the reaction SiH3CH3* → SiH2CH3* + H* on Co/Si-terminated CoSi(100) precovered with 4.3 PF3 per nm² (1.17 nm² cell) was studied in RPBE//rev-vdW-DF2 (remark: not checked against measurements), where its ΔE of reaction with adsorbates at infinite separation equals 0.21 eV.
Within RPBE//rev-vdW-DF2, the reaction Al(CH3CH(CH2)CH3)2(N(CH3)2)* → Al(CH3CH(CH2)CH3)2* + N(CH3)2* on Al-terminated D023-ZrAl3(110) (remark: this method puts whole depositions too far uphill) is found to have a ΔE of reaction with adsorbates at infinite separation of -0.44 eV.
Ta(CH3)(NH3)Cl2* + CH3* formation from Ta(CH3)2(NH3)Cl2* on the (10-11) plane of ε-TaN with a terminating N layer was studied in RPBE//rev-vdW-DF2 (remark: this method puts whole depositions too far uphill), where its ΔE of reaction with adsorbates at infinite separation equals -0.80 eV.
Within optB88-vdW//rev-vdW-DF2, the reaction CHCHCHCHCHO* → CHCHCHCHCO* + H* on Pt(111) (remark: not checked against measurements) is found to have a ΔE of reaction with adsorbates at infinite separation of -0.39 eV.
Within RPBE//rev-vdW-DF2, the reaction CH3CCH* → CH3CC* + H* on Al/Ni-terminated NiAl(110) precovered with 5.3 Al(CH3) per nm² (0.94 nm² cell) (remark: not checked against measurements) is found to have a ΔE of reaction with adsorbates at infinite separation of 0.33 eV.
Within rev-vdW-DF2, CH2CHCHCH2* → CH2CHCHCH* + H* on Rh(100) (remark: not checked against measurements) is found to have a ΔE of reaction with adsorbates at infinite separation of 0.01 eV.
The reaction In-O + H2 → In-H + H-O of one molecule with one In-O bond in InGaZnO4 with an amorphous structure (reaction at one typical 2.19 Å bond, where the attacked In has 6 O ligands and the departing O binds 4 In at 108°, 112° and 139° to that bond) was studied in r2SCAN on r2SCAN+rVV10 geometries (remark: the same calculation in r2SCAN+rVV10 missed its lab check on reaction energies; a learned potential made the glass; other bonds change too; the search is unsure in glasses with a metal; reducing the cations instead may be far more favourable), where its reaction energy relative to the gas-phase molecule and the pristine glass (negative = exothermic) equals 1.43 eV.
Within r2SCAN+rVV10//rev-vdW-DF2, the reaction Zn(C2H5)2* + WO2Cl2* → Zn(C2H5)2Cl* + WO2Cl* on W(110) (remark: this method puts whole depositions too far uphill; a pose with a barely broken bond is lower; a bond is so stretched that an adsorbate may be little more than its pieces) is found to have a ΔE of reaction with adsorbates at infinite separation of 1.17 eV.